Computed values

ZrNiCuSi2 (I-4m2)
functional: SevenNet-l3i5 (machine-learned potential)
elastic stiffness coefficient c44: 59.40 GPa
Voigt-Reuss-Hill Poisson ratio ν_VRH: 0.350
aggregate compressional wave velocity V_P: 6.064 km s⁻¹
polycrystalline shear wave velocity: 2.916 km s⁻¹
Debye temperature (elastic): 403.5 K